First-principles data

Formula	Space group	System	Theory	Computed band gap E$_g$ [eV]
NaLiN$_2$O$_6$	R$\bar{3}$	-	B3LYP	5.3
TiSiC$_2$	P$\bar{4}$m2	-	HSE06	1.1
BaMg$_2$Sb$_2$	P$\bar{3}$m1	fixed BaMg$_2$Bi$_2$ cell	HSE06@PBE	1.4
GaBAs$_2$	P$\bar{4}$m2	-	HSE06	1.2